r²SCAN run on Zn3SSeTe (space group Cm, #8) finished: frequency of the lowest Γ-point optical mode (negative values denote imaginary frequencies) = 63.26 cm^-1
rev-vdW-DF2 run on MgTeO4 (space group I-4, #82) (remark: doubtful: it includes the strain energy of another functional's geometry) finished: ΔHf = -1.5 eV/atom
G0W0+BSE run on Rb2NaAlCl6 (space group Fm-3m) finished: 589 nm reflectivity = 6.505 %, refractive index at a wavelength of 589 nm = 1.685
vdW-DF-cx run on Co2ZnGe2 (space group P-3m1, #164) finished: mean atomic volume = 13 Å³ per atom